DFT results

Calculations on thermal ALD of Ru on Ru(0001) using RuCp2/O3/H2 cycles (doses: 10 Pa for 2 s then 100 Pa for 10 s then 100 Pa for 10 s, with 5 s purges) with a mean-field microkinetic model on RPBE//rev-vdW-DF2 (worse than guessing on published processes) (remark: this model missed its lab check; the model has no sink for the precursor's carbon, so any that stays limits growth; no growth of Ru; that may be false, as this functional puts deposition too far uphill) yield a net Ru growth per cycle (200 °C) of 0.00 atoms/nm² and a net Ru growth per cycle (300 °C) of 0.00 atoms/nm².

Calculations on the RuF5 → SiHCl3 → H2 thermal ALD cycle for RuSi on the Ru/Si-terminated RuSi(110) substrate (CsCl structure type) (doses: 10 Pa for 2 s then 100 Pa for 10 s then 100 Pa for 10 s, with 5 s purges) with a mean-field microkinetic model on optB88-vdW//rev-vdW-DF2 (worse than guessing on published processes) (remark: this model missed its lab check; some by-products' volatility is assumed; saturation is unsure, as dense layers rebuild the surface; self-limited growth, off the film's composition) yield a net Ru growth per cycle (100 °C) of 2.3 atoms/nm², a net Si growth per cycle (100 °C) of 0.00 atoms/nm², a net Ru growth per cycle (400 °C) of 0.73 atoms/nm² and a net Si growth per cycle (400 °C) of 0.22 atoms/nm².